{"formula": "CoMnCr2O6", "sg": "R3", "xc": "HSE06", "electronic contribution to the dielectric constant": 6.28, "n": 2.51, "optical birefringence": 0.003, "normal-incidence reflectance below the band gap": 0.184, "electronic polarizability [Å³ per formula unit]": 14.8}
{"formula": "monoclinic LaSnF7", "sg": "P21", "xc": "r²SCAN", "remark": "signs depend on the cell's orientation", "ionic contribution to the Pockels coefficient r32 [pm/V]": -0.47, "ionic contribution to the Pockels coefficient r12 [pm/V]": -0.43, "ionic contribution to the Pockels coefficient r43 [pm/V]": -0.25, "ionic contribution to the Pockels coefficient r52 [pm/V]": -0.22, "ionic contribution to the Pockels coefficient r61 [pm/V]": -0.13, "ionic contribution to the Pockels coefficient r22 [pm/V]": -0.16}
{"formula": "hexagonal Ba5Y2Al2ZrO13", "sg": "P63/mmc", "xc": "r²SCAN", "volume [A^3/atom]": 16.8}
{"formula": "cubic perovskite RbMgF3", "sg": "Pm-3m", "xc": "r²SCAN", "highest infrared-active longitudinal optical mode frequency [1/cm]": 507}